{"compound": "Ir4SiP", "space_group": "P4/mmm", "method": "PBEsol+SOC", "(1/ρ)(dρ/dT) at room temperature [% per K]": 0.37, "volume resistivity at 77 K [μΩ cm]": 1.3, "8 nm wire resistivity at room temperature along the best of three axes [μΩ cm]": 17, "current-weighted MFP at room temperature [nm]": 8.9, "Drude relaxation time at room temperature [fs]": 10, "electronic thermal conductivity LσT at room temperature (Wiedemann–Franz) [W m-1 K-1]": 86}
{"compound": "BiZn₂SbO₆", "space_group": "#146", "system": "calculated at 300 K", "method": "r2SCAN", "κ_L ∥ a (within one 100 nm grain) [W m-1 K-1]": 1.6, "b-axis κ_ph within one 100 nm crystallite [W m-1 K-1]": 1.6, "κ_L ∥ c (within one 100 nm grain) [W m-1 K-1]": 1.2}
{"compound": "NaMgSb", "space_group": "#129", "method": "r²SCAN+rVV10", "√⟨u²⟩ per Cartesian component for Na at 298 K [Å]": 0.177, "√⟨u²⟩ per Cartesian component for Mg at 298 K [Å]": 0.116, "√⟨u²⟩ per Cartesian component for Sb at 298 K [Å]": 0.109}
{"compound": "Y3BO6", "space_group": "Cmc21", "method": "r2SCAN", "remark": "signs depend on the cell's orientation", "piezoelectric strain constant d15 [pC/N]": 0.5, "piezoelectric strain constant d24 [pC/N]": -8.8, "piezoelectric strain constant d31 [pC/N]": -0.9, "piezoelectric strain constant d32 [pC/N]": -3.9, "piezoelectric strain constant d33 [pC/N]": -0.1}
{"compound": "Ba₇Ti₂Ta₄O₂₁", "space_group": "#166", "method": "r2SCAN", "high-frequency edge of the phonon DOS [cm⁻¹]": 867, "maximum ω_LO(Γ) [cm⁻¹]": 867, "average phonon frequency [cm⁻¹]": 314, "Debye temperature from the mean phonon frequency [K]": 603, "width of the widest forbidden frequency range between phonon bands [cm⁻¹]": 35, "energy of zero-point lattice vibrations [meV atom⁻¹]": 58.5}
{"compound": "ordered MgSe₀.₇₅S₀.₂₅", "space_group": "#31", "method": "r²SCAN and r²SCAN+rVV10", "static dielectric constant ε_0": 6.6}
{"compound": "NiCr2O4", "space_group": "Ima2", "method": "r²SCAN+U", "Δa/a (%) per 1% ΔV/V": 0.17, "per cent change in b-axis length for a unit-cell volume change of 1 per cent": 0.51, "per cent change in c-axis length for a unit-cell volume change of 1 per cent": 0.32}
{"compound": "lanthanum diarsenide", "space_group": "#14", "method": "r²SCAN+SOC", "remark": "The undoped crystal's own electrons and holes change the coefficient by 10 μV/K or more up to 10¹⁸ per cm³ at 300 K, up to 10¹⁹ at 600 K and up to 10²⁰ at 900 K, and the second set's often at heavier doping and lower temperature too. Those values, of which some even have their sign reversed, hang on the gap, and on giving electrons and holes the same relaxation time. r2SCAN usually makes a gap too narrow. HSE06 gives these bands a gap of 0.37 eV", "S (undoped, 300 K) [μV/K]": -5, "S (undoped, 600 K) [μV/K]": -27, "S (undoped, 900 K) [μV/K]": -35}